Within DFT-PBEsol, GeS2 (I-42d) (+3% biaxial strain in the (001) plane) (remark: without LO-TO splitting) is found to have a highest optical phonon frequency at Γ of 403 cm⁻¹.

Within evGW0@r2SCAN, Rb₂TeBr₄I₂ (C2/m) is found to have a calculated smallest valence-to-conduction band gap at the same k-point of 3.522 eV.

Within DFT-PBEsol, SrAl₂C₂ (P3̄m1) (biaxially strained by -0.5% in the (0001) plane) is found to have a cell volume per atom of 13.8 Å³ per atom.

TaRh₂Zn (I4/mmm) was studied in PET-OMAD-S (machine-learned potential), where its heat of formation equals -0.58 eV/atom.

Within DFT-PBEsol, BaCdBiF (P4/nmm) is found to have a cell volume per atom of 25.8 Å³ per atom.

Within DFT-r2SCAN, BiScS₃ (P2₁/m) (lattice fixed to that of BiInS₃) is found to have an average distance from each atom to its closest neighbor of 2.632 Å and an average nearest-neighbor distance at the 6-coordinate Sc site of 2.624 Å.

Within MS1, Pb2CdS2Se (P1) is found to have a cell volume per atom of 27.4 Å³ per atom.

RbLiTeBr₆ (P312) (lattice fixed to that of RbLiTeCl₆) was studied in DFT-r2SCAN, where its static dielectric constant κ equals 8.3.